Simulation summary

According to r²SCAN+rVV10, a shorted capacitor of wurtzite AlN (0001) between Si-ended CoSi2(111) electrodes (8 cation planes thick, fluorite-type CoSi2 strained to fit the film, abrupt single-domain model, planes counted from the interface that the polarization points away from) (remark: not checked against measurements; an electrode reconstructed) has an electronic density of states D(EF) in cation layer 7 of 0.0030 per eV per cation and an electronic density of states D(EF) in cation layer 8 of 0.046 per eV per cation.

At the r2SCAN meta-GGA level, H at the Ir/SiO2 coincidence phase boundary, (111) plane of Ir against the O-terminated (0001) plane of α-quartz SiO2 (most stable interstitial configuration, interfacial area of 0.83 nm² per solute, 13:4 surface-cell matching, rotated 13.9°, strains of -0.4% and -0.4% applied to SiO2) (remark: not checked against measurements; an idealized interface, with no sites tried inside the SiO2; the partner has distorted) shows an impurity segregation energy, bulk Ir interstitial site as zero (negative = exothermic segregation) of -2.37 eV.